DFT results

wakefieldite (YVO₄) was studied in HSE06 with spin-orbit coupling where it matters, over all directions, where its electron band mass equals 1.13 m₀.